CH3C(C)O/Mo(321) by rev-vdW-DF2 => shortest C–Mo bond length between adsorbate and surface 2.13 Å, shortest O–Mo bond length between adsorbate and surface 2.08 Å, largest C-C bond length inside the adsorbate 1.49 Å, adsorbate C–H bond length 1.10 Å, adsorbate C–O bond length 1.39 Å